Simulation summary

Calculations on CaY4S7 in Cm with r²SCAN (remark: signs depend on the cell's orientation) yield an electronic part of the linear electro-optic coefficient r<sub>13</sub> of -0.36 pm/V, an electronic part of the linear electro-optic coefficient r<sub>33</sub> of 0.31 pm/V, an electronic part of the linear electro-optic coefficient r<sub>53</sub> of -0.39 pm/V, an electronic part of the linear electro-optic coefficient r<sub>23</sub> of 0.05 pm/V, an electronic part of the linear electro-optic coefficient r<sub>51</sub> of -0.37 pm/V and an electronic part of the linear electro-optic coefficient r<sub>11</sub> of -0.15 pm/V.
With r²SCAN, we obtain for wurtz-stannite CZSiS (remark: signs depend on the cell's orientation) an electronic part of the linear electro-optic coefficient r<sub>33</sub> of -0.77 pm/V, an electronic part of the linear electro-optic coefficient r<sub>23</sub> of -0.03 pm/V, an electronic part of the linear electro-optic coefficient r<sub>51</sub> of -0.23 pm/V, an electronic part of the linear electro-optic coefficient r<sub>42</sub> of -0.03 pm/V and an electronic part of the linear electro-optic coefficient r<sub>13</sub> of -0.24 pm/V.
With r²SCAN, we obtain for O1 P1 Sc1 Sr1 in Pmc2<sub>1</sub> (remark: signs depend on the cell's orientation) an electronic part of the linear electro-optic coefficient r<sub>33</sub> of 4.18 pm/V, an electronic part of the linear electro-optic coefficient r<sub>42</sub> of 0.81 pm/V, an electronic part of the linear electro-optic coefficient r<sub>23</sub> of 0.85 pm/V, an electronic part of the linear electro-optic coefficient r<sub>13</sub> of -0.01 pm/V and an electronic part of the linear electro-optic coefficient r<sub>51</sub> of -0.01 pm/V.
Calculations on MoTeS in R3m with r2SCAN and r2SCAN+rVV10 (remark: signs depend on the cell's orientation) yield an electronic part of the linear electro-optic coefficient r<sub>33</sub> of -6.28 pm/V, an electronic part of the linear electro-optic coefficient r<sub>13</sub> of 0.04 pm/V, an electronic part of the linear electro-optic coefficient r<sub>51</sub> of 0.10 pm/V and an electronic part of the linear electro-optic coefficient r<sub>22</sub> of -0.08 pm/V.
With r2SCAN and r2SCAN+rVV10, we obtain for hexagonal zinc telluride in P6<sub>3</sub>mc (remark: signs depend on the cell's orientation) an electronic part of the linear electro-optic coefficient r<sub>33</sub> of -3.99 pm/V, an electronic part of the linear electro-optic coefficient r<sub>13</sub> of 1.46 pm/V and an electronic part of the linear electro-optic coefficient r<sub>51</sub> of 1.43 pm/V.
Calculations on O12 P3 Ta1 Zr1 in R3c with r²SCAN (remark: signs depend on the cell's orientation) yield an electronic part of the linear electro-optic coefficient r<sub>33</sub> of 0.49 pm/V, an electronic part of the linear electro-optic coefficient r<sub>22</sub> of -0.23 pm/V, an electronic part of the linear electro-optic coefficient r<sub>13</sub> of -0.11 pm/V and an electronic part of the linear electro-optic coefficient r<sub>51</sub> of -0.11 pm/V.
Calculations on As1 Na1 Sr1 in P-62m with r2SCAN and r2SCAN+rVV10 (remark: signs depend on the cell's orientation) yield an electronic part of the linear electro-optic coefficient r<sub>11</sub> of -1.39 pm/V.
With r²SCAN, we obtain for ordered Mg<sub>0.5</sub>Zn<sub>0.5</sub>O in P3m1 (remark: signs depend on the cell's orientation) an electronic part of the linear electro-optic coefficient r<sub>13</sub> of -0.45 pm/V, an electronic part of the linear electro-optic coefficient r<sub>51</sub> of -0.43 pm/V, an electronic part of the linear electro-optic coefficient r<sub>22</sub> of 0.60 pm/V and an electronic part of the linear electro-optic coefficient r<sub>33</sub> of 0.75 pm/V.
Calculations on BeSeO3·H2O in P212121 with r²SCAN (remark: signs depend on the cell's orientation) yield an electronic part of the linear electro-optic coefficient r<sub>63</sub> of -0.06 pm/V, an electronic part of the linear electro-optic coefficient r<sub>52</sub> of -0.06 pm/V and an electronic part of the linear electro-optic coefficient r<sub>41</sub> of -0.05 pm/V.
With r²SCAN, we obtain for MgZn2S3 in Cmc21 (remark: signs depend on the cell's orientation) an electronic part of the linear electro-optic coefficient r<sub>33</sub> of 1.04 pm/V, an electronic part of the linear electro-optic coefficient r<sub>42</sub> of -0.47 pm/V, an electronic part of the linear electro-optic coefficient r<sub>23</sub> of -0.48 pm/V, an electronic part of the linear electro-optic coefficient r<sub>51</sub> of -0.43 pm/V and an electronic part of the linear electro-optic coefficient r<sub>13</sub> of -0.44 pm/V.
With r²SCAN, we obtain for As2 K3 La1 O8 in P2<sub>1</sub> (remark: signs depend on the cell's orientation) an electronic part of the linear electro-optic coefficient r<sub>22</sub> of -0.02 pm/V, an electronic part of the linear electro-optic coefficient r<sub>12</sub> of -0.03 pm/V, an electronic part of the linear electro-optic coefficient r<sub>32</sub> of 0.06 pm/V, an electronic part of the linear electro-optic coefficient r<sub>52</sub> of 0.07 pm/V, an electronic part of the linear electro-optic coefficient r<sub>41</sub> of 0.06 pm/V and an electronic part of the linear electro-optic coefficient r<sub>43</sub> of 0.06 pm/V.
Calculations on Al2 Mg1 Te4 in I-42m with r2SCAN and r2SCAN+rVV10 (remark: signs depend on the cell's orientation) yield an electronic part of the linear electro-optic coefficient r<sub>63</sub> of 1.83 pm/V and an electronic part of the linear electro-optic coefficient r<sub>41</sub> of 1.94 pm/V.
With r²SCAN, we obtain for bismuth vanadium tetraoxide in C2 (remark: signs depend on the cell's orientation) an electronic part of the linear electro-optic coefficient r<sub>43</sub> of 1.85 pm/V, an electronic part of the linear electro-optic coefficient r<sub>41</sub> of 0.38 pm/V, an electronic part of the linear electro-optic coefficient r<sub>22</sub> of 0.76 pm/V, an electronic part of the linear electro-optic coefficient r<sub>32</sub> of 1.55 pm/V, an electronic part of the linear electro-optic coefficient r<sub>52</sub> of 0.16 pm/V and an electronic part of the linear electro-optic coefficient r<sub>12</sub> of -0.83 pm/V.
With r2SCAN and r2SCAN+rVV10, we obtain for ordered Cd<sub>0.5</sub>Zn<sub>0.5</sub>Te<sub>0.75</sub>Se<sub>0.25</sub> in C2 (remark: signs depend on the cell's orientation) an electronic part of the linear electro-optic coefficient r<sub>32</sub> of -3.12 pm/V, an electronic part of the linear electro-optic coefficient r<sub>43</sub> of -3.12 pm/V, an electronic part of the linear electro-optic coefficient r<sub>61</sub> of 2.84 pm/V, an electronic part of the linear electro-optic coefficient r<sub>12</sub> of 2.90 pm/V, an electronic part of the linear electro-optic coefficient r<sub>41</sub> of -2.21 pm/V and an electronic part of the linear electro-optic coefficient r<sub>52</sub> of -2.25 pm/V.
Calculations on Ag1 P1 Si1 in R3m with r²SCAN (remark: signs depend on the cell's orientation) yield an electronic part of the linear electro-optic coefficient r<sub>33</sub> of 0.90 pm/V, an electronic part of the linear electro-optic coefficient r<sub>13</sub> of 0.19 pm/V, an electronic part of the linear electro-optic coefficient r<sub>22</sub> of -0.18 pm/V and an electronic part of the linear electro-optic coefficient r<sub>51</sub> of 0.21 pm/V.
With r²SCAN, we obtain for Ba2 O5 Sc2 in Ima2 (remark: signs depend on the cell's orientation) an electronic part of the linear electro-optic coefficient r<sub>33</sub> of -0.77 pm/V, an electronic part of the linear electro-optic coefficient r<sub>13</sub> of 0.54 pm/V, an electronic part of the linear electro-optic coefficient r<sub>51</sub> of 0.55 pm/V, an electronic part of the linear electro-optic coefficient r<sub>42</sub> of 0.48 pm/V and an electronic part of the linear electro-optic coefficient r<sub>23</sub> of 0.48 pm/V.
With r²SCAN, we obtain for BaSrMgSi2O7 in P21 (remark: signs depend on the cell's orientation) an electronic part of the linear electro-optic coefficient r<sub>43</sub> of -0.12 pm/V, an electronic part of the linear electro-optic coefficient r<sub>32</sub> of -0.12 pm/V, an electronic part of the linear electro-optic coefficient r<sub>63</sub> of 0.05 pm/V, an electronic part of the linear electro-optic coefficient r<sub>52</sub> of 0.05 pm/V, an electronic part of the linear electro-optic coefficient r<sub>41</sub> of 0.05 pm/V and an electronic part of the linear electro-optic coefficient r<sub>22</sub> of 0.14 pm/V.
Calculations on C2 F5 La1 N4 Sr3 in Cm with r²SCAN (remark: signs depend on the cell's orientation) yield an electronic part of the linear electro-optic coefficient r<sub>31</sub> of 0.33 pm/V, an electronic part of the linear electro-optic coefficient r<sub>42</sub> of -0.64 pm/V, an electronic part of the linear electro-optic coefficient r<sub>62</sub> of -0.76 pm/V, an electronic part of the linear electro-optic coefficient r<sub>51</sub> of -0.20 pm/V, an electronic part of the linear electro-optic coefficient r<sub>23</sub> of -0.55 pm/V and an electronic part of the linear electro-optic coefficient r<sub>21</sub> of -0.62 pm/V.
Calculations on Ag2 Mg1 Si1 Te4 in I-42m with r2SCAN and r2SCAN+rVV10 (remark: signs depend on the cell's orientation) yield an electronic part of the linear electro-optic coefficient r<sub>63</sub> of 5.39 pm/V and an electronic part of the linear electro-optic coefficient r<sub>41</sub> of 4.82 pm/V.
Calculations on CaZnSiO4·H2O in Cc with r²SCAN (remark: signs depend on the cell's orientation) yield an electronic part of the linear electro-optic coefficient r<sub>23</sub> of 0.38 pm/V, an electronic part of the linear electro-optic coefficient r<sub>51</sub> of -0.25 pm/V, an electronic part of the linear electro-optic coefficient r<sub>11</sub> of -0.03 pm/V, an electronic part of the linear electro-optic coefficient r<sub>13</sub> of -0.25 pm/V, an electronic part of the linear electro-optic coefficient r<sub>42</sub> of 0.38 pm/V and an electronic part of the linear electro-optic coefficient r<sub>62</sub> of -0.08 pm/V.
With r²SCAN, we obtain for trizinc tellurate in R3 (remark: signs depend on the cell's orientation) an electronic part of the linear electro-optic coefficient r<sub>33</sub> of -0.24 pm/V, an electronic part of the linear electro-optic coefficient r<sub>13</sub> of -0.17 pm/V, an electronic part of the linear electro-optic coefficient r<sub>11</sub> of 0.43 pm/V, an electronic part of the linear electro-optic coefficient r<sub>22</sub> of 0.06 pm/V, an electronic part of the linear electro-optic coefficient r<sub>51</sub> of -0.18 pm/V and an electronic part of the linear electro-optic coefficient r<sub>41</sub> of 0.00 pm/V.
With r²SCAN, we obtain for germanous oxide in P2<sub>1</sub>2<sub>1</sub>2<sub>1</sub> (remark: signs depend on the cell's orientation) an electronic part of the linear electro-optic coefficient r<sub>41</sub> of -0.14 pm/V, an electronic part of the linear electro-optic coefficient r<sub>52</sub> of -0.18 pm/V and an electronic part of the linear electro-optic coefficient r<sub>63</sub> of -0.15 pm/V.
With r2SCAN and r2SCAN+rVV10, we obtain for monopotassium cyanamide in P2<sub>1</sub>2<sub>1</sub>2<sub>1</sub> (remark: signs depend on the cell's orientation) an electronic part of the linear electro-optic coefficient r<sub>41</sub> of -0.13 pm/V, an electronic part of the linear electro-optic coefficient r<sub>63</sub> of -0.13 pm/V and an electronic part of the linear electro-optic coefficient r<sub>52</sub> of -0.13 pm/V.
With r2SCAN and r2SCAN+rVV10, we obtain for Ge1 Te4 Zn2 in I-42m (remark: signs depend on the cell's orientation) an electronic part of the linear electro-optic coefficient r<sub>41</sub> of 7.00 pm/V and an electronic part of the linear electro-optic coefficient r<sub>63</sub> of 7.33 pm/V.
With r²SCAN, we obtain for Hf1 O7 Si2 Sn1 in C2 (remark: signs depend on the cell's orientation) an electronic part of the linear electro-optic coefficient r<sub>41</sub> of 0.31 pm/V, an electronic part of the linear electro-optic coefficient r<sub>61</sub> of 0.10 pm/V, an electronic part of the linear electro-optic coefficient r<sub>22</sub> of -1.05 pm/V, an electronic part of the linear electro-optic coefficient r<sub>43</sub> of -0.30 pm/V, an electronic part of the linear electro-optic coefficient r<sub>32</sub> of -0.33 pm/V and an electronic part of the linear electro-optic coefficient r<sub>12</sub> of 0.09 pm/V.
With r²SCAN, we obtain for Be2SnSiAs4 in I-4 (remark: signs depend on the cell's orientation) an electronic part of the linear electro-optic coefficient r<sub>63</sub> of -1.31 pm/V, an electronic part of the linear electro-optic coefficient r<sub>41</sub> of -1.36 pm/V, an electronic part of the linear electro-optic coefficient r<sub>51</sub> of 0.29 pm/V and an electronic part of the linear electro-optic coefficient r<sub>13</sub> of 0.28 pm/V.
Calculations on Hf1 Mg1 O6 Sc2 in R3 with r²SCAN (remark: signs depend on the cell's orientation) yield an electronic part of the linear electro-optic coefficient r<sub>33</sub> of 0.78 pm/V, an electronic part of the linear electro-optic coefficient r<sub>11</sub> of -0.36 pm/V, an electronic part of the linear electro-optic coefficient r<sub>22</sub> of -0.32 pm/V, an electronic part of the linear electro-optic coefficient r<sub>13</sub> of -0.30 pm/V, an electronic part of the linear electro-optic coefficient r<sub>51</sub> of -0.32 pm/V and an electronic part of the linear electro-optic coefficient r<sub>41</sub> of 0.00 pm/V.
With r²SCAN, we obtain for ordered ZnSn<sub>0.5</sub>Ge<sub>0.5</sub>N<sub>2</sub> in I-4 (remark: signs depend on the cell's orientation) an electronic part of the linear electro-optic coefficient r<sub>51</sub> of 0.52 pm/V, an electronic part of the linear electro-optic coefficient r<sub>13</sub> of 0.52 pm/V, an electronic part of the linear electro-optic coefficient r<sub>63</sub> of 0.16 pm/V and an electronic part of the linear electro-optic coefficient r<sub>41</sub> of 0.16 pm/V.
Calculations on Ag1 Er1 Te2 in P-42<sub>1</sub>m with r2SCAN and r2SCAN+rVV10 (remark: signs depend on the cell's orientation) yield an electronic part of the linear electro-optic coefficient r<sub>41</sub> of 0.13 pm/V and an electronic part of the linear electro-optic coefficient r<sub>63</sub> of 0.12 pm/V.
Calculations on Be2 Cu1 Ga1 S4 in I-42m with r²SCAN (remark: signs depend on the cell's orientation) yield an electronic part of the linear electro-optic coefficient r<sub>41</sub> of -0.18 pm/V and an electronic part of the linear electro-optic coefficient r<sub>63</sub> of -0.18 pm/V.
Calculations on B6 Ga1 O12 P1 Zn3 in R3m with r²SCAN (remark: signs depend on the cell's orientation) yield an electronic part of the linear electro-optic coefficient r<sub>33</sub> of -0.08 pm/V, an electronic part of the linear electro-optic coefficient r<sub>22</sub> of -0.23 pm/V, an electronic part of the linear electro-optic coefficient r<sub>51</sub> of 0.16 pm/V and an electronic part of the linear electro-optic coefficient r<sub>13</sub> of 0.16 pm/V.
With r²SCAN, we obtain for Bi2 Ge1 O5 in Cmc2<sub>1</sub> (remark: signs depend on the cell's orientation) an electronic part of the linear electro-optic coefficient r<sub>23</sub> of 0.61 pm/V, an electronic part of the linear electro-optic coefficient r<sub>42</sub> of 0.60 pm/V, an electronic part of the linear electro-optic coefficient r<sub>33</sub> of 0.09 pm/V, an electronic part of the linear electro-optic coefficient r<sub>13</sub> of 0.35 pm/V and an electronic part of the linear electro-optic coefficient r<sub>51</sub> of 0.33 pm/V.